Rb2AgNbO4 (I-42m) | r²SCAN | mean electron effective mass 0.59 electron masses
B2 iron monosilicide, +1% biaxial strain in the (110) plane | HSE | lowest optical phonon at the zone centre (negative if imaginary) 292.7 cm⁻¹
InRuIrSn (Imm2) | HSE | volume 16.5 Å³ per atom
HI2K (P63/mmc) | r²SCAN | hole mass (harmonic mean over directions) 1.039 m_e | highest zone-centre vibration of the computed cell 1286 cm⁻¹